First-principles data

| Formula | Symmetry | Case | lab value | Functional | Result |
|---|---|---|---|---|---|
| NaLu5S8 | C2/m | - | - | HSE06 | theoretical least direct gap 2.36 eV |
| Mn2As | P4/nmm | - | - | r2SCAN | theoretical band gap 0.0 eV |
| KLaAuSb | F-43m | - | - | HSE06 | theoretical least direct gap 1.12 eV |
| K3BP2 | I4/mmm | - | K3BP2 (monoclinic): density 1.802 g/cm³ (single crystal, X-ray density) | r2SCAN+rVV10 | density 1.98 g/cm³; cohesive energy 3.13 eV/atom |
| ordered InSb0.2As0.8 | Imm2 | - | - | HSE06 | theoretical least direct gap 0.07 eV |
| Ca5Ge | I4/mcm | - | - | PBE | density 2.15 g/cm³; energy above competing phases 155 meV/atom; cohesive energy 2.37 eV/atom; states at Fermi level 0.64 per eV per atom |
| Gd2Pd11Tl3 | Pmmm | - | - | r2SCAN | formation energy -0.5 eV per atom |
| Fe3Be2Ge | P-3m1 | non-spin-polarized | - | r2SCAN | density 7.34 g/cm³; cohesive energy 4.01 eV/atom; states at Fermi level 1.412 per eV per atom |
| K2Mn4GeS3 | Amm2 | - | - | r2SCAN | largest atomic moment 3.87 μB; magnetisation 0.00 T; lead of parallel spins over the best other order -470 meV per magnetic atom |
| TiTaS | P4/nmm | - | - | r2SCAN+rVV10 | density 8.66 g/cm³; cohesive energy 6.49 eV/atom; states at Fermi level 0.43 per eV per atom |
| SrCuGe2O6 | P-1 | - | - | r2SCAN | density 4.51 g/cm³; energy above competing phases 53 meV/atom; cohesive energy 4.96 eV/atom |
| Si2(NH3)O4 | R3 | - | - | HSE06 | theoretical band gap 6.6 eV |